LDA on r2SCAN+rVV10 geometries gives a shorted capacitor of wurtzite Al0.67Sc0.33N (0001) between W(110) electrodes (8 cation planes thick, ordered alloy with zigzag chains of the rarer cation, bcc W strained to fit the film, abrupt single-domain model, with 1 N added for each outermost cation at its top interface, polarized away from the top interface) (remark: not checked against measurements; an electrode reconstructed) an out-of-plane electric field in the film (negative if it opposes the polarization) of -5.6 MV/cm.